| Crystal | Space group | Method | Remark | Energy relative to the composition-weighted average of Na$_2$Li$_2$ZrO$_4$ and Ag$_2$Li$_2$ZrO$_4$ in their C2/m forms [meV atom⁻¹] |
|---|---|---|---|---|
| monoclinic NaAgLi$_2$ZrO$_4$ | Cm, #8 | r²SCAN+D3(BJ)-ATM | doubtful: it includes the strain energy of another functional's geometry | 2.418 |